{"compound": "a single Hf adatom at a B step (with a triangular microfacet) of Ru(0001)", "method": "transition-state theory on r2SCAN+rVV10 with PBEsol's prefactor", "remark": "this method missed its lab check on barriers; the program warned about an electronic state; the slab's magnetism may be an artefact; the prefactor is assumed, and may be tenfold off", "step-edge exchange rate per path for adatom descent at 25 °C [s⁻¹]": 53, "step-edge exchange rate per path for adatom descent at 100 °C [s⁻¹]": 7000, "step-edge exchange rate per path for adatom descent at 250 °C [s⁻¹]": 1.8e+06, "step-edge exchange rate per path for adatom descent at 400 °C [s⁻¹]": 3.9e+07}
{"compound": "single Al adatom at a close-packed step of Au(100)", "method": "transition-state theory on RPBE with r2SCAN+rVV10's prefactor", "remark": "the same calculation in r2SCAN+rVV10 missed its lab check on barriers; a lower route may have been missed; a lower site may have been missed; the prefactor is assumed, and may be tenfold off", "step-edge exchange rate per path for adatom descent at 25 °C [s⁻¹]": 0.093, "step-edge exchange rate per path for adatom descent at 100 °C [s⁻¹]": 58, "step-edge exchange rate per path for adatom descent at 250 °C [s⁻¹]": 90000, "step-edge exchange rate per path for adatom descent at 400 °C [s⁻¹]": 5.3e+06}
{"compound": "Ir/Ir(111), single adatom at an A-type step with alternating Ir and Ni edge atoms", "method": "transition-state theory on RPBE with PBEsol's prefactor", "remark": "the same calculation in r2SCAN+rVV10 missed its lab check on barriers; the adatom is metastable, as it's lower once it enters or rearranges the surface; the added element's arrangement is assumed; the prefactor is assumed, and may be tenfold off", "step-edge exchange rate per path for adatom descent at 25 °C [s⁻¹]": 1.1e+08, "step-edge exchange rate per path for adatom descent at 100 °C [s⁻¹]": 8.6e+08, "step-edge exchange rate per path for adatom descent at 250 °C [s⁻¹]": 9e+09, "step-edge exchange rate per path for adatom descent at 400 °C [s⁻¹]": 3.3e+10}
{"compound": "single Zn adatom at a close-packed step of Cu(100)", "method": "transition-state theory on RPBE with r2SCAN+rVV10's prefactor", "remark": "the same calculation in r2SCAN+rVV10 missed its lab check on barriers; the prefactor is assumed, and may be tenfold off", "step-edge exchange rate per path for adatom descent at 25 °C [s⁻¹]": 4000, "step-edge exchange rate per path for adatom descent at 100 °C [s⁻¹]": 260000, "step-edge exchange rate per path for adatom descent at 250 °C [s⁻¹]": 3e+07, "step-edge exchange rate per path for adatom descent at 400 °C [s⁻¹]": 4.2e+08}
{"compound": "a single Ta adatom at an A step (with a square microfacet) of Rh(111)", "method": "transition-state theory on r2SCAN+rVV10 with PBEsol's prefactor", "remark": "this method missed its lab check on barriers; the adatom is metastable, as it's lower once it enters or rearranges the surface; the slab's magnetism may be an artefact; the prefactor is assumed, and may be tenfold off", "step-edge exchange rate per path for adatom descent at 25 °C [s⁻¹]": 1.8e+08, "step-edge exchange rate per path for adatom descent at 100 °C [s⁻¹]": 1.2e+09, "step-edge exchange rate per path for adatom descent at 250 °C [s⁻¹]": 1e+10, "step-edge exchange rate per path for adatom descent at 400 °C [s⁻¹]": 3.5e+10}
{"compound": "single Pd adatom at a close-packed step of Nb(110)", "method": "transition-state theory on RPBE with PBEsol's prefactor", "remark": "the same calculation in r2SCAN+rVV10 missed its lab check on barriers; the slab's magnetism may be an artefact; the prefactor is assumed, and may be tenfold off", "step-edge exchange rate per path for adatom descent at 25 °C [s⁻¹]": 0.00077, "step-edge exchange rate per path for adatom descent at 100 °C [s⁻¹]": 0.91, "step-edge exchange rate per path for adatom descent at 250 °C [s⁻¹]": 2900, "step-edge exchange rate per path for adatom descent at 400 °C [s⁻¹]": 250000}
{"compound": "isolated In(ads) at step B (triangular microfacet) of Zn(0001)", "method": "transition-state theory on PBEsol with r2SCAN+rVV10's prefactor", "remark": "the same calculation in r2SCAN+rVV10 missed its lab check on barriers; the prefactor is assumed, and may be tenfold off", "step-edge exchange rate per path for adatom descent at 25 °C [s⁻¹]": 5e+08, "step-edge exchange rate per path for adatom descent at 100 °C [s⁻¹]": 2.2e+09, "step-edge exchange rate per path for adatom descent at 250 °C [s⁻¹]": 1.3e+10, "step-edge exchange rate per path for adatom descent at 400 °C [s⁻¹]": 3.3e+10}
{"compound": "a single Sb adatom at a close-packed step of fcc Co(100)", "method": "transition-state theory on RPBE", "remark": "the same calculation in r2SCAN+rVV10 missed its lab check on barriers; the prefactor is assumed, and may be tenfold off", "step-edge exchange rate per path for adatom descent at 25 °C [s⁻¹]": 0.00072, "step-edge exchange rate per path for adatom descent at 100 °C [s⁻¹]": 0.93, "step-edge exchange rate per path for adatom descent at 250 °C [s⁻¹]": 3300, "step-edge exchange rate per path for adatom descent at 400 °C [s⁻¹]": 300000}
{"compound": "isolated Rh adatom at the A-type step (square microfacet) of Ag(111)", "method": "transition-state theory on PBEsol with r2SCAN+rVV10's prefactor", "remark": "the same calculation in r2SCAN+rVV10 missed its lab check on barriers; the adatom is metastable, as it's lower once it enters or rearranges the surface; the prefactor is assumed, and may be tenfold off", "step-edge exchange rate per path for adatom descent at 25 °C [s⁻¹]": 2.9e+10, "step-edge exchange rate per path for adatom descent at 100 °C [s⁻¹]": 6.3e+10}
{"compound": "isolated Al(ads) at step B (triangular microfacet) of Hf(0001)", "method": "transition-state theory on RPBE with PBEsol's prefactor", "remark": "the same calculation in r2SCAN+rVV10 missed its lab check on barriers; the program warned about an electronic state; the prefactor is assumed, and may be tenfold off", "step-edge exchange rate per path for adatom descent at 25 °C [s⁻¹]": 1.3e+09, "step-edge exchange rate per path for adatom descent at 100 °C [s⁻¹]": 7.1e+09, "step-edge exchange rate per path for adatom descent at 250 °C [s⁻¹]": 4.7e+10, "step-edge exchange rate per path for adatom descent at 400 °C [s⁻¹]": 1.3e+11}
{"compound": "single Sn adatom at a close-packed step of V(110)", "method": "transition-state theory on r2SCAN+rVV10 with PBEsol's prefactor", "remark": "this method missed its lab check on barriers; the search for paths was incomplete; the program warned about an electronic state; the prefactor is assumed, and may be tenfold off", "step-edge exchange rate per path for adatom descent at 25 °C [s⁻¹]": 2.2e+09, "step-edge exchange rate per path for adatom descent at 100 °C [s⁻¹]": 7.4e+09, "step-edge exchange rate per path for adatom descent at 250 °C [s⁻¹]": 3e+10}